Calculated properties

DD-r2SCANH with spin-orbit coupling predicts that Ca₄Se₃Te [R3m] has a calculated Eg of 3.91 eV.
at 0 K, r2SCAN gives AsHS₂ [Pna2₁] a maximum rij^S of 11.10 pm/V, a maximum ratio of clamped n³r to the dielectric constant in the field direction of 16.11 pm/V and a clamped (n³r)_max of 135.9 pm/V.
r2SCAN+rVV10 predicts that the (101) surface of Pr2Ga [Pnma] has an E_surf of 1.09 J/m^2.
r2SCAN gives wurtzstannite CdCu₂GeS₄ a r2SCAN-BTE κl ∥ a at 300 K of 4.89 W/m·K, a κph(300 K) parallel to b from the Peierls–Boltzmann equation at the r²SCAN level of 3.78 W/m·K, a c-axis phonon thermal conductivity κph at T = 300 K (Boltzmann transport equation, r²SCAN meta-GGA) of 4.73 W/m·K, a phonon mean free path at 50% cumulative lattice thermal conductivity at 300 K (BTE, r2SCAN) of 143.0 nm, a mean κ_lat at 300 K with no phonon–isotope scattering (r2SCAN phonon BTE) of 4.52 W/m·K and a four-phonon scattering rate of heat-carrying phonons normalized to their total rate at 300 K (Boltzmann equation, r2SCAN functional) of 16.0 %.